## gaseous Zn(NEtMe), name: (ethylmethylamido)zinc
B2GP-PLYP-D3(BJ)//ωB97X-D3(BJ) results
remark: not checked against measurements; the ion is at best metastable
adiabatic ionization energy: 7.17 eV

## (Li, Ti)-codoped w-AlN with Li on 2.08% and Ti on 4.17% of cation sites, stress-free, one quasi-random Al45Ti2LiN48 cell
r2SCAN results
remark: the same calculation in r2SCAN+rVV10 missed its lab check
optical permittivity perpendicular to c: 4.37
optical permittivity along c: 4.60